DFT results

| compound | case | method | remark | result |
|---|---|---|---|---|
| unmodified palladium (111) | ordered monolayer of the thiol C12H26S (R-SH → RS* + ½ H2, R = dodecyl) | rev-vdW-DF2 | this kind of calculation missed its lab check; r2SCAN+rVV10's magnetism here may be an artefact | packing density with the lowest energy per molecule among 3.81, 4.36 and 5.09 3.81 molecules/nm² |
| unmodified cobalt (0001) | ordered monolayer of the carboxylic acid C19H38O2 (R-COOH → RCOO* + ½ H2, R = octadecyl) | r2SCAN+rVV10 on rev-vdW-DF2 geometries | this kind of calculation missed its lab check | packing density with the lowest energy per molecule among 3.81, 4.76 and 5.44 5.44 molecules/nm² |
| GaAs | Ir at an interstitial site, charge +2, spin 1/2, about Cs symmetry, nucleus: As with 1 Ir at 2.42 Å and 3 Ga at 2.47 to 2.51 Å, 2.42 Å from the atom with the most spin, mean of 2 alike | DD-PBE0 on HSE06 geometries | - | CQ(⁷⁵As) 54.8 MHz; atomic spin population (Voronoi partitioning) 0.048 electrons |
| nonpolar orthorhombic Pbcn Hf0.5Zr0.5O2 co-doped with 3.12% Sc on the cation sublattice and 1.56% F on the anion sublattice | zero pressure, one Zr16Hf15ScO63F SQS | r2SCAN+rVV10 | - | average AIM (Bader) charge of Sc 2.15 e; average AIM (Bader) charge of Hf 2.74 e; average AIM (Bader) charge of Zr 2.70 e; average AIM (Bader) charge of O -1.36 e; average AIM (Bader) charge of F -0.82 e |